Computed values

When a neutral missing Ta atom (v$_{\mathrm{Ta}}$) in Nb$_{3}$Ru$_{5}$Ta$_{2}$ (space group P2/m, #10) (30-atom supercell, referenced to the pure elements) is calculated with PET-OMAD-S (machine-learned potential), the ΔE$_{f}$ is 2.82 eV.
When Al substituting for Sn in LaPtSn (space group P31m) (1 in 9) is calculated with optB88-vdW (remark: doubtful: it includes the strain energy of another functional's geometry), the substitutional energy is -0.26 eV.
We ran PBEsol on a neutral Pt-on-Ag antisite defect (Pt$_{\mathrm{Ag}}$) (site 5 of 7) in Ag$_{14}$PdPt (space group Amm2, #38) (32-atom supercell, referenced to the pure elements) and found that its ΔE$_{f}$ is 0.01 eV.
We ran PBEsol on C substituting for B in PdNi2B (space group Cmcm) (1 in 6) and found that its N(E) within ~0.4 eV of E$_{F}$ is 0.703 states/eV per atom.
When a neutral Te-on-Se antisite defect (Te$_{\mathrm{Se}}$) in Ca$_{4}$SeTe$_{3}$ (space group Pm$\bar{3}$m, #221) (periodic cell with 32 atoms) is calculated with HISS, the calculated maximum bandgap in the neighbourhood of the Fermi energy is 2.729 eV and the calculated gap between the highest occupied and lowest unoccupied levels is 2.729 eV.
We ran r²SCAN+rVV10 on a Re substitutional on Y (Re$_{\mathrm{Y}}$) in yttrium disilicide (YSi$_{2}$) (space group P6/mmm, #191) (doped with 12.5% rhenium) and found that its N(E) within ~0.4 eV of E$_{F}$ is 0.379 states/eV per atom.
When Fe$_{6}$Ni$_{2}$PdPt$_{3}$ (space group P4/mmm, #123) is calculated with PBEsol+DMFT, the long-time d-shell moment in the paramagnet (maximum over sites) is 2.574 μB and the largest instantaneous d-electron local moment is 2.793 μB.
When the (001) surface of Ti2Ru (space group Cmcm) (11.0 Å film) is calculated with HISS, the E$_{vac}$ − E$_{F}$ is 4.72 eV.
When a Pt substitutional on Co (Pt$_{\mathrm{Co}}$) (next to 9 Co and 3 Mo) in Co$_{5}$Mo (space group P$\bar{6}$2m, #189) (1-in-30 replacement) is calculated with r²SCAN (remark: doubtful: two programs disagree under PBEsol), the net spin magnetic moment per cell is 39.15 μB.
We ran HSE06 on the (11-20) surface of Y2Ni2Te (space group P-6m2) (6.0 Å film) (remark: doubtful: it includes the strain energy of another functional's geometry) and found that its surface formation energy is 1.07 J m-2.
When a C substitutional on N (C$_{\mathrm{N}}$) (next to 2 In and 4 Sc) in In$_{3}$N$_{6}$Sc$_{2}$Y (space group Pmmm, #47) (1-in-12 replacement) is calculated with PBEsol, the substitutional energy is 3.60 eV.
We ran r²SCAN on As$_{2}$GeHg$_{2}$P$_{2}$Sn (space group C2, #5) and found that its mean atomic volume is 25.4 Å3/atom.
We ran LDA on the CoNi$_{2}$Si$_{5}$V (100) surface (space group Imm2, #44) (7.6 Å thick layer) and found that its E$_{vac}$ − E$_{F}$ is 4.89 eV.
We ran AM05 on the CrH$_{6}$K$_{2}$Na (110) surface (space group Fm$\bar{3}$m, #225) (11.4 Å thick layer) and found that its valence band maximum below the vacuum level is 3.89 eV.
We ran HSE06 on the FeGaIr (10$\bar{1}$0) surface (space group P$\bar{6}$2m, #189) (10.3 Å thick layer) and found that its net spin moment is 1.27 μ_B/atom.
When the AgAl$_{3}$Co$_{2}$ (110) surface (space group P4/mmm, #123) (4.0 Å thick layer) is calculated with PBEsol+SOC, the N(E) within ~0.2 eV of E$_{F}$ is 0.824 states/eV per atom, the maximum local spin moment is 0.632 μB and the maximum on-site orbital magnetic moment (absolute value) is 0.064 μB.